Simulation summary

BaSiSb<sub>2</sub> (space group P3m1), cell parameters taken from EuSiSb<sub>2</sub> | GGA-PBE | calculated bandgap energy: 0.0 eV
Ti4BNS2 (space group P-3m1) | GGA-PBEsol | calculated bandgap energy: 0.0 eV
rock-salt sodium bromide (space group Fm-3m), under 3 GPa pressure | PBE0@PBE | calculated bandgap energy: 6.5 eV [measured: NaBr (NaCl structure, Fm-3m) at ambient pressure: band gap = 7.5 eV (approximate value)]
Ca<sub>2</sub>TiSnO<sub>6</sub> (calcium titanium tin oxide) (space group P4/mmm), under 4 GPa pressure | WC | calculated bandgap energy: 3.0 eV
ordered PbSnI<sub>3.5</sub>Br<sub>0.5</sub>, 2D sheet | GGA-PBE | calculated bandgap energy: 2.1 eV
VBrCl (space group Cm) | PBE0 | calculated bandgap energy: 4.8 eV
BiGaSe2Te, sheet | HSE | calculated bandgap energy: 0.0 eV
ZnIn<sub>2</sub>PbO<sub>6</sub> (zinc indium lead oxide) (space group P-6m2), cell parameters taken from ZnIn<sub>2</sub>SnO<sub>6</sub> | r²SCAN | calculated bandgap energy: 0.0 eV
intermetallic NbV (space group Cmmm), (010)-plane biaxial strain: -2.4% | LAK | calculated bandgap energy: 0.0 eV
InAlS<sub>3</sub> (indium aluminum sulfide) (space group P6<sub>3</sub>/mmc), uniaxial strain ∥ [11-20]: +1% | GW (G0W0@PBE) | calculated bandgap energy: 2.2 eV
PbTiO3 (space group Amm2) | HSE | calculated bandgap energy: 3.0 eV
intermetallic CrCoHgZn (space group P4mm), under 8 GPa pressure | GGA-PBE | calculated bandgap energy: 0.0 eV
Li<sub>3</sub>SrAlTe<sub>4</sub> (lithium strontium aluminum telluride) (space group P-43m) | HSEsol | calculated bandgap energy: 2.2 eV
Fe9Ga2Ge (space group I4/mmm) | vdW-DF-cx | calculated bandgap energy: 0.0 eV
InGa<sub>4</sub>AlP<sub>6</sub> (indium gallium aluminum phosphide) (space group P3m1) | LDA | calculated bandgap energy: 0.9 eV
Sn<sub>3</sub>S<sub>2</sub>Se<sub>4</sub> (space group C2/m) | PBE0@PBE | calculated bandgap energy: 1.9 eV
ordered W<sub>0.5</sub>Mo<sub>0.5</sub>Te<sub>2</sub> (space group P-6m2), uniaxial strain ∥ [1-100]: -0.8% | PBE0@PBE | calculated bandgap energy: 1.8 eV
Fe<sub>2</sub>OS (space group R-3m), cell parameters taken from Co<sub>2</sub>OS | SCAN | calculated bandgap energy: 0.0 eV
Al2AsSb (space group P3m1) | GW (G0W0@PBE) | calculated bandgap energy: 1.3 eV
ordered Si<sub>0.5</sub>Ge<sub>0.5</sub> (space group P-3m1), (0001)-plane biaxial strain: +3% | HSE (remark: doubtful: the step to a band edge, which was taken from another method's bands, may not hold here) | calculated bandgap energy: 0.3 eV [measured: Si0.5Ge0.5 (alloy, amorphous): optical gap = 1.43 eV (film, hydrogenated a-Si,Ge:H, about 50 at.% Ge, magnetron sputtered, Tauc plot)]
intermetallic ZnInAl (space group P4mm) | GGA-PBE | calculated bandgap energy: 0.0 eV
PbHgS2 (space group P3m1) | LDA | calculated bandgap energy: 0.8 eV
GeBi<sub>2</sub>Se<sub>2</sub>Te<sub>2</sub> (space group Pmm2) | r²SCAN | calculated bandgap energy: 0.2 eV
GeF2 (space group Pnma), +3% biaxial strain in the (010) plane, other dimensions held | PBE0@PBE | calculated bandgap energy: 6.0 eV